vdW-DF-cx gives a neutral Pd-on-Al antisite defect (8-fold site) in Pd5CuAl6 [P2/m, monoclinic] (24 atoms per supercell, pure elements as reference) (remark: doubtful: it includes the strain energy of another functional's geometry) a ΔE_f of 0.32 eV.
r2SCAN+SOC predicts that a neutral Sc-on-Rh antisite defect (site 2 of 2) in Sc4FeRh3 [I4/mmm, tetragonal] (32 atoms per supercell, pure elements as reference) has a ΔE_f of 3.10 eV.
DFT-PBEsol predicts that a neutral O interstitial in Mg5Zn2In [Fmmm] (32-atom cell, from the pure elements) has a ΔE_f of -4.17 eV.
DFT-r2SCAN predicts that the neutral B self-interstitial in T2-Ta5B2Si [I4/mcm, tetragonal] (32 atoms per supercell, pure elements as reference) has a ΔE_f of 2.11 eV.